Simulation summary

* am-InGaZnO4, H atom (neighbours Ga at 1.56 Å (which has 4 O); nearest O at 2.62 and 2.68 Å) at an O vacancy holding one H (charge -1; as H on metal; the missing O was bonded to 1 In and 3 Ga; nearest metals Ga at 2.0 Å, Ga at 2.2 Å, Ga at 2.5 Å, In at 2.5 Å and In at 2.9 Å): DFT (r2SCAN) (remark: such values missed their lab check, which had only other elements; a learned potential made the glass; metals trap two of the electrons, and in HSE06 such forms are almost never as stable as charge +1) quadrupole coupling C_Q of ²H 0.075 MHz, field-gradient asymmetry η 0.04
* non-crystalline In–Ga–Zn oxide with [In]:[Ga]:[Zn] = 10:1:1, H atom (neighbours In at 1.85 Å (which has 3 O), In at 1.95 Å (4 O); nearest O at 2.51 and 2.51 Å) at an O vacancy holding two H (charge 0; as two H on metals; the missing O was bonded to 3 In; nearest metals In at 1.7 Å, In at 2.3 Å, In at 2.3 Å, In at 3.1 Å and In at 3.6 Å): DFT (r2SCAN) (remark: such values missed their lab check, which had only other elements; a learned potential made the glass) quadrupole coupling C_Q of ²H 0.048 MHz, field-gradient asymmetry η 0.23
* non-crystalline In–Ga–Zn oxide with [In]:[Ga]:[Zn] = 1:3:6, H atom (neighbours Ga at 1.54 Å (which has 3 O); nearest O at 2.82 and 2.87 Å) at an O vacancy holding one H (charge -1; as H on metal; the missing O was bonded to 1 In, 1 Ga and 1 Zn; nearest metals Ga at 2.1 Å, Zn at 2.3 Å, Zn at 3.1 Å, In at 3.4 Å and Zn at 3.5 Å): HSE06 on r2SCAN geometries (remark: such values missed their lab check, which had only other elements; a learned potential made the glass; it may ionize in a larger cell; metals trap two of the electrons, and in HSE06 such forms are almost never as stable as charge +1) quadrupole coupling C_Q of ²H 0.078 MHz, field-gradient asymmetry η 0.02
* amorphous In-Ga-O with In:Ga = 1:5, H atom (of a hydroxyl; nearest O at 0.997 and 1.67 Å; its O has Ga at 1.90 Å (which has 4 O), Ga at 1.93 Å (5 O)) at an O vacancy holding two H (charge +2; as one H on metal and a hydroxyl; the missing O was bonded to 1 In and 3 Ga; nearest metals Ga at 1.9 Å, Ga at 2.2 Å, Ga at 2.3 Å, In at 2.5 Å and Ga at 3.6 Å): HSE06 on r2SCAN geometries (remark: such values missed their lab check, which had only other elements; a learned potential made the glass) quadrupole coupling C_Q of ²H 0.199 MHz, field-gradient asymmetry η 0.10
* amorphous In-Ga oxide (In:Ga = 2:1), H atom (neighbours In at 1.90 Å (which has 5 O), In at 2.18 Å (5 O), In at 2.43 Å (5 O); nearest O at 2.76 and 2.77 Å) at an O vacancy holding two H (charge +2; as one H on metal and a hydroxyl; the missing O was bonded to 4 In; nearest metals In at 2.1 Å, In at 2.2 Å, In at 2.3 Å, In at 2.6 Å and In at 3.6 Å): DFT (r2SCAN) (remark: such values missed their lab check, which had only other elements; a learned potential made the glass) quadrupole coupling C_Q of ²H 0.039 MHz, field-gradient asymmetry η 0.40
* non-crystalline In–Ga–Zn oxide with [In]:[Ga]:[Zn] = 2:3:1, H atom (neighbours Ga at 1.62 Å (which has 2 O), In at 2.08 Å (5 O), Zn at 2.25 Å (3 O); nearest O at 2.65 and 2.69 Å) at an O vacancy holding two H (charge 0; as two H on metals; the missing O was bonded to 2 In, 1 Ga and 1 Zn; nearest metals In at 1.8 Å, Ga at 2.1 Å, Zn at 2.4 Å, In at 2.4 Å and In at 3.4 Å): HSE06 on r2SCAN geometries (remark: such values missed their lab check, which had only other elements; a learned potential made the glass) quadrupole coupling C_Q of ²H 0.071 MHz, field-gradient asymmetry η 0.31
* amorphous In-Zn oxide (In:Zn = 1:5), H atom (neighbours In at 1.73 Å (which has 4 O); nearest O at 2.90 and 2.94 Å) at an O vacancy holding one H (charge -1; as H on metal; the missing O was bonded to 3 In; nearest metals In at 2.1 Å, In at 2.1 Å, In at 2.3 Å, In at 3.5 Å and Zn at 3.5 Å): DFT (r2SCAN) (remark: such values missed their lab check, which had only other elements; a learned potential made the glass; it may ionize in a larger cell; metals trap two of the electrons, and in HSE06 such forms are almost never as stable as charge +1) quadrupole coupling C_Q of ²H 0.061 MHz, field-gradient asymmetry η 0.11
* non-crystalline In–Ga–Zn oxide with [In]:[Ga]:[Zn] = 2:1:1, H atom (neighbours Ga at 1.63 Å (which has 3 O), Ga at 1.79 Å (4 O); nearest O at 2.41 and 2.48 Å) at an O vacancy holding one H (charge -1; as H on metal; the missing O was bonded to 2 Ga and 1 Zn; nearest metals Ga at 1.7 Å, Ga at 1.9 Å, Zn at 2.4 Å, Ga at 2.6 Å and Ga at 3.7 Å): DFT (r2SCAN) (remark: such values missed their lab check, which had only other elements; a learned potential made the glass; the structure isn't a minimum in HSE06; metals trap two of the electrons, and in HSE06 such forms are almost never as stable as charge +1) quadrupole coupling C_Q of ²H 0.093 MHz, field-gradient asymmetry η 0.06
* amorphous Ga-Zn-O with Ga:Zn = 1:1, H atom (of a hydroxyl; nearest O at 0.977 and 1.91 Å; its O has Ga at 1.85 Å (which has 4 O), Zn at 2.03 Å (4 O), Zn at 2.47 Å (3 O)) at interstitial H (charge -1; as a hydroxyl; nearest metals Ga at 2.5 Å, Ga at 2.5 Å, Zn at 2.5 Å, Zn at 2.6 Å and Zn at 2.8 Å): LAK on r2SCAN geometries (remark: such values missed their lab check, which had only other elements; a learned potential made the glass; metals trap two of the electrons, and in HSE06 such forms are almost never as stable as charge +1) quadrupole coupling C_Q of ²H 0.247 MHz, field-gradient asymmetry η 0.05
* amorphous Ga-Zn-O with Ga:Zn = 1:5, H atom (of a hydroxyl; nearest O at 1.015 and 1.59 Å; its O has Ga at 1.91 Å (which has 4 O), Zn at 2.02 Å (4 O), Zn at 2.21 Å (4 O)) at interstitial H (charge -1; as a hydroxyl; nearest metals Zn at 2.2 Å, Ga at 2.3 Å, Zn at 2.5 Å, Zn at 2.6 Å and Zn at 2.7 Å): HSE06 on r2SCAN geometries (remark: such values missed their lab check, which had only other elements; a learned potential made the glass; metals trap two of the electrons, and in HSE06 such forms are almost never as stable as charge +1; includes a lasting rearrangement of the glass) quadrupole coupling C_Q of ²H 0.157 MHz, field-gradient asymmetry η 0.14
* non-crystalline In–Ga–Zn oxide with [In]:[Ga]:[Zn] = 2:2:1, H atom (neighbours Zn at 1.59 Å (which has 2 O), In at 2.30 Å (5 O); nearest O at 2.52 and 2.73 Å) at interstitial H (charge -1; as H on metal; nearest metals Zn at 1.6 Å, In at 2.3 Å, In at 2.6 Å, Ga at 3.4 Å and In at 3.6 Å): DFT (r2SCAN) (remark: such values missed their lab check, which had only other elements; a learned potential made the glass; usually not the lowest form at this charge) quadrupole coupling C_Q of ²H 0.063 MHz, field-gradient asymmetry η 0.12
* non-crystalline In–Ga–Zn oxide with [In]:[Ga]:[Zn] = 1:1:4, H atom (of a hydroxyl; nearest O at 0.970 and 2.24 Å; its O has Ga at 1.94 Å (which has 4 O), Zn at 2.06 Å (4 O), In at 2.57 Å (6 O)) at interstitial H (charge -1; as a hydroxyl; nearest metals Ga at 2.5 Å, Zn at 2.7 Å, In at 2.8 Å, Ga at 3.4 Å and Zn at 3.6 Å): DFT (r2SCAN) (remark: such values missed their lab check, which had only other elements; a learned potential made the glass; metals trap two of the electrons, and in HSE06 such forms are almost never as stable as charge +1; includes a lasting rearrangement of the glass) quadrupole coupling C_Q of ²H 0.286 MHz, field-gradient asymmetry η 0.02
* amorphous In-Zn-O with In:Zn = 1:3, H atom (neighbours Zn at 1.61 Å (which has 3 O), Zn at 1.86 Å (4 O); nearest O at 2.61 and 2.65 Å) at interstitial H (charge -1; as H on metal; nearest metals Zn at 1.6 Å, Zn at 1.9 Å, In at 2.9 Å, Zn at 3.0 Å and Zn at 3.0 Å): DFT (r2SCAN) (remark: such values missed their lab check, which had only other elements; a learned potential made the glass; usually not the lowest form at this charge) quadrupole coupling C_Q of ²H 0.064 MHz, field-gradient asymmetry η 0.19
* amorphous In-Zn-O with In:Zn = 2:1, H atom (neighbours In at 1.81 Å (which has 5 O), In at 2.02 Å (5 O); nearest O at 2.40 and 2.48 Å) at an O vacancy holding two H (charge 0; as two H on metals; the missing O was bonded to 4 In; nearest metals In at 2.1 Å, In at 2.2 Å, In at 2.7 Å, In at 3.0 Å and In at 3.5 Å): HSE06 on r2SCAN geometries (remark: such values missed their lab check, which had only other elements; a learned potential made the glass; the structure isn't a minimum in HSE06) quadrupole coupling C_Q of ²H 0.047 MHz, field-gradient asymmetry η 0.44
* amorphous In-Ga-Zn oxide (In:Ga:Zn = 5:1:6), H atom (of a hydroxyl; nearest O at 1.040 and 1.45 Å; its O has Zn at 1.96 Å (which has 4 O), Zn at 2.03 Å (5 O), In at 2.25 Å (5 O)) at an O vacancy holding two H (charge +2; as one H on metal and a hydroxyl; the missing O was bonded to 1 In and 3 Zn; nearest metals Zn at 1.8 Å, In at 2.0 Å, Zn at 2.4 Å, Zn at 2.4 Å and In at 3.6 Å): DFT (r2SCAN) (remark: such values missed their lab check, which had only other elements; a learned potential made the glass; includes a lasting rearrangement of the glass) quadrupole coupling C_Q of ²H 0.113 MHz, field-gradient asymmetry η 0.08
* non-crystalline In–Ga–Zn oxide with [In]:[Ga]:[Zn] = 3:1:2, H atom (neighbours In at 1.85 Å (which has 4 O), In at 1.99 Å (5 O); nearest O at 2.75 and 2.79 Å) at an O vacancy holding one H (charge +1; as H on metal; the missing O was bonded to 2 In, 1 Ga and 1 Zn; nearest metals In at 2.0 Å, In at 2.2 Å, Ga at 2.3 Å, Zn at 2.9 Å and Ga at 3.3 Å): DFT (r2SCAN) (remark: such values missed their lab check, which had only other elements; a learned potential made the glass) quadrupole coupling C_Q of ²H 0.058 MHz, field-gradient asymmetry η 0.22
* amorphous In-Ga-Zn oxide (In:Ga:Zn = 4:2:3), H atom (neighbours Zn at 1.66 Å (which has 4 O), In at 2.01 Å (4 O); nearest O at 2.61 and 2.62 Å) at interstitial H (charge -1; as H on metal; nearest metals Zn at 1.7 Å, In at 2.0 Å, Zn at 2.4 Å, Ga at 3.2 Å and In at 3.2 Å): DFT (r2SCAN) (remark: such values missed their lab check, which had only other elements; a learned potential made the glass; usually not the lowest form at this charge) quadrupole coupling C_Q of ²H 0.058 MHz, field-gradient asymmetry η 0.11
* non-crystalline In–Ga–Zn oxide with [In]:[Ga]:[Zn] = 1:4:1, H atom (of a hydroxyl; nearest O at 0.993 and 1.68 Å; its O has Ga at 1.96 Å (which has 5 O), In at 2.26 Å (6 O)) at interstitial H (charge -1; as a hydroxyl; nearest metals Ga at 2.6 Å, In at 2.7 Å, In at 2.8 Å, In at 2.9 Å and Zn at 2.9 Å): LAK on r2SCAN geometries (remark: such values missed their lab check, which had only other elements; a learned potential made the glass; metals trap two of the electrons, and in HSE06 such forms are almost never as stable as charge +1; includes a lasting rearrangement of the glass) quadrupole coupling C_Q of ²H 0.203 MHz, field-gradient asymmetry η 0.04
* amorphous Ga2O3, H atom (neighbours Ga at 1.60 Å (which has 4 O), Ga at 2.13 Å (4 O); nearest O at 2.39 and 2.53 Å) at an O vacancy holding one H (charge -1; as H on metal; the missing O was bonded to 3 Ga; nearest metals Ga at 1.7 Å, Ga at 1.8 Å, Ga at 2.5 Å, Ga at 3.0 Å and Ga at 3.7 Å): DFT (r2SCAN) (remark: such values missed their lab check, which had only other elements; a learned potential made the glass; metals trap two of the electrons, and in HSE06 such forms are almost never as stable as charge +1) quadrupole coupling C_Q of ²H 0.063 MHz, field-gradient asymmetry η 0.25
* non-crystalline In–Ga–Zn oxide with [In]:[Ga]:[Zn] = 2:1:3, H atom (neighbours In at 1.88 Å (which has 5 O), In at 2.07 Å (5 O); nearest O at 2.62 and 2.75 Å) at an O vacancy holding two H (charge 0; as two H on metals; the missing O was bonded to 1 In and 2 Zn; nearest metals Zn at 2.2 Å, In at 2.2 Å, Zn at 2.4 Å, In at 2.9 Å and Zn at 3.2 Å): HSE06 on r2SCAN geometries (remark: such values missed their lab check, which had only other elements; a learned potential made the glass) quadrupole coupling C_Q of ²H 0.034 MHz, field-gradient asymmetry η 0.84
* amorphous Ga-Zn-O with Ga:Zn = 1:2, H atom (neighbours Zn at 1.64 Å (which has 3 O), Zn at 1.70 Å (4 O); nearest O at 2.65 and 2.77 Å) at interstitial H (charge -1; as H on metal; nearest metals Zn at 1.6 Å, Zn at 1.7 Å, Zn at 2.9 Å, Ga at 3.0 Å and Zn at 3.2 Å): DFT (r2SCAN) (remark: such values missed their lab check, which had only other elements; a learned potential made the glass; usually not the lowest form at this charge) quadrupole coupling C_Q of ²H 0.063 MHz, field-gradient asymmetry η 0.32
* non-crystalline In–Ga–Zn oxide with [In]:[Ga]:[Zn] = 5:1:3, H atom (neighbours Ga at 1.70 Å (which has 3 O), In at 2.39 Å (5 O); nearest O at 2.66 and 2.84 Å) at an O vacancy holding one H (charge +1; as H on metal; the missing O was bonded to 2 In, 1 Ga and 1 Zn; nearest metals Ga at 2.0 Å, In at 2.3 Å, In at 2.5 Å, Zn at 2.5 Å and In at 3.4 Å): LAK on r2SCAN geometries (remark: such values missed their lab check, which had only other elements; a learned potential made the glass) quadrupole coupling C_Q of ²H 0.046 MHz, field-gradient asymmetry η 0.23
* non-crystalline In–Ga–Zn oxide with [In]:[Ga]:[Zn] = 1:3:2, H atom (neighbours Ga at 1.67 Å (which has 3 O), Ga at 1.72 Å (3 O); nearest O at 2.69 and 2.78 Å) at an O vacancy holding one H (charge +1; as H on metal; the missing O was bonded to 2 Ga and 1 Zn; nearest metals Ga at 2.0 Å, Ga at 2.0 Å, Zn at 2.9 Å, Ga at 3.2 Å and Ga at 3.3 Å): LAK on r2SCAN geometries (remark: such values missed their lab check, which had only other elements; a learned potential made the glass) quadrupole coupling C_Q of ²H 0.065 MHz, field-gradient asymmetry η 0.60
* non-crystalline In–Ga–Zn oxide with [In]:[Ga]:[Zn] = 4:1:1, H atom (of a hydroxyl; nearest O at 0.974 and 1.88 Å; its O has In at 2.06 Å (which has 5 O), In at 2.12 Å (6 O)) at interstitial H (charge -1; as a hydroxyl; nearest metals Zn at 2.2 Å, In at 2.4 Å, In at 2.6 Å, Ga at 2.7 Å and Zn at 3.2 Å): DFT (r2SCAN) (remark: such values missed their lab check, which had only other elements; a learned potential made the glass; the structure isn't a minimum in HSE06; metals trap two of the electrons, and in HSE06 such forms are almost never as stable as charge +1; includes a lasting rearrangement of the glass) quadrupole coupling C_Q of ²H 0.261 MHz, field-gradient asymmetry η 0.09